## Ir<sub>2</sub>AuZn<sub>3</sub> intermetallic [Cmmm]
SOGGA results
remark: without LO-TO splitting
maximum zone-center phonon frequency (no LO-TO splitting): 231 1/cm

## AuAl intermetallic [P4/nmm]
PBEsol results
theoretical band-gap energy: 0.00 eV
observed: AuAl (monoclinic B31, P21/m): band gap 0 eV (metallic, no gap)

## In<sub>5</sub>P<sub>3</sub>AsSb [Cm], +2.25% biaxial strain parallel to (001)
GW (G₀W₀@HSE06) results
theoretical direct band gap: 0.569 eV

## Ta<sub>2</sub>AlC (tantalum aluminum carbide) [R-3m]
PET-MAD-S 1.6 (machine-learned potential) results
stiffness matrix element C44: 104.0 GPa
Poisson's ratio (Voigt–Reuss–Hill average): 0.234
longitudinal wave velocity of the polycrystalline aggregate: 5.030 km s⁻¹
transverse acoustic velocity v<sub>T</sub> in polycrystalline form: 2.963 km s⁻¹
Debye temperature derived from elastic moduli: 402.5 K
observed: Ta2AlC (211 MAX phase, P63/mmc): Poisson's ratio 0.2, longitudinal speed of sound 5350 m/s, transverse speed of sound 3250 m/s, Debye temperature 326 K (calorimetric)